antipolar orthorhombic (Pbca) HfO<sub>2</sub> doped with 6.25 cat.% Si, 0% biaxial strain relative to the polar phase's (111) plane, lowest-energy orientation for this phase, one Hf<sub>30</sub>Si<sub>2</sub>O<sub>64</sub> SQS cell
functional: PBEsol
remark: not checked against measurements
shortest pseudocubic lattice parameter: 4.987 angstrom
intermediate pseudocubic lattice constant: 5.031 angstrom
longest pseudocubic lattice parameter: 5.201 angstrom

In-substituted CoAl(110) (one Al replaced in the terminating Al/Co plane)
functional: r2SCAN+rVV10 on rescaled rev-vdW-DF2 geometries
remark: the same calculation in rev-vdW-DF2 missed its lab check on pure metals; the slab may have a lower magnetic state
substitution energy of In for Al (In referenced to gas-phase InH<sub>3</sub> minus 3/2 H<sub>2</sub>, Al to solid Al): -1.57 eV
energy of segregation from the corresponding site 4.1 Å deep to this site (negative if favorable): -1.83 eV

iridium monosilicide in Pnma, Ir_Si-V_Si pair
functional: PBEsol
remark: not checked against measurements; the perfect crystal would probably distort at 0 K; the crystal distorts easily, so it may depend on the cell; may not be converged with the cell's size
pair binding energy (Si vacancy and Ir on Si's site, positive means attraction): 0.56 eV

*SiFI₂ → *SiI₂ + *F on C54-TiSi₂(111) (Si-terminated)
functional: r2SCAN+rVV10//rev-vdW-DF2
remark: not checked against measurements
Δ<sub>r</sub>E for separately adsorbed species: 0.30 eV